double perovskite AgCs2AsCl6
functional: r²SCAN+rVV10
magnetic moment: 0.0 μB/atom

CoNiO2 (R-3m, No. 166)
functional: r²SCAN+U
magnetic moment: 0.2 μB/atom

SrSnP (P4/nmm)
functional: r²SCAN+rVV10
magnetic moment: 0.0 μB/atom

InAg2S2Cl (Cmc21, No. 36)
functional: r²SCAN+rVV10
magnetic moment: 0.0 μB/atom

polonium(IV) oxide (PoO2) (Fm-3m, No. 225)
functional: DFT (r2SCAN)
magnetic moment: 0.0 μB/atom

NaBe4P3 (P4/mmm)
functional: r²SCAN+rVV10
magnetic moment: 0.0 μB/atom

ThTe2I2 (P-1, No. 2)
functional: vdW-DF3-opt2
magnetic moment: 0.0 μB/atom

ScGe2Cl6F (P-6m2, No. 187)
functional: rev-vdW-DF2
magnetic moment: 0.0 μB/atom

ZrCu2Na2S4 (C2/m, No. 12)
functional: DFT (r2SCAN)
magnetic moment: 0.0 μB/atom

CrInCs2I6 (Fm-3m, No. 225)
functional: DFT (r2SCAN)
magnetic moment: 0.0 μB/atom

Y2CaTe3 (C2/m, No. 12)
functional: r²SCAN+rVV10
magnetic moment: 0.0 μB/atom

Al2InY (P4/mmm, No. 123)
functional: DFT (r2SCAN)
magnetic moment: 0.0 μB/atom

Tl2ThSnTe4 (C2/m)
functional: r²SCAN+rVV10
magnetic moment: 0.0 μB/atom

Ti3Fe3CoAl (Pmm2)
functional: DFT (r2SCAN)
remark: the magnetic order is undecided
magnetic moment: 0.0 μB/atom

TlAu3Cs2Sb2 (P-3m1, No. 164)
functional: DFT (PBEsol)
magnetic moment: 0.0 μB/atom

CaGeH (Cmcm, No. 63)
functional: DFT (r2SCAN)
magnetic moment: 0.0 μB/atom